First-principles data

At the HSE06 hybrid DFT level, hexagonal diamond Sn (P63/mmc) (-0.5% biaxial strain in the (0001) plane) shows a D(E) averaged from about 0.2 eV below to about 0.2 eV above E_F of 0.011 states/eV per atom, a ΔE vs. the undeformed cell of 0.586 meV per atom and an average of the two in-plane principal stresses (tension taken as positive) of -0.524 GPa.

At the MACE-MPA-0 (machine-learned potential) level, stannite Cu₂CdSnTe₄ (-0.8% uniaxial strain along [001]) shows a minimum optical phonon frequency ω_min at the Γ point (imaginary modes negative) of 43.95 1/cm.

According to DFT (PBEsol), MgCdZnS₃ (Imm2, orthorhombic) has a theoretical min. direct gap of 1.895 eV.

According to HSE06 hybrid DFT, GeSi₂ (I4̄m2, tetragonal) has a theoretical min. direct gap of 1.179 eV.